At the r²SCAN level, palladium tin germanide (Pd3Sn2Ge) (Pnma) shows a mass per unit volume of 9.48 g/cm³, a decomposition energy ΔEd (compound minus competing phases) of 3 meV per atom, a cohesive energy (E_coh) of 4.26 eV per atom and a total DOS at the Fermi energy of 0.26 per eV per atom. According to r²SCAN, zinc selenide (ZnSe) (P-3m1) has a mass per unit volume of 3.51 g/cm³, a decomposition energy ΔEd (compound minus competing phases) of 191 meV per atom and a cohesive energy (E_coh) of 2.66 eV per atom. Experiment gives ZnSe (zincblende, F-43m) a density of 5.27 g/cm³ and a cohesive energy of 2.7 eV per atom.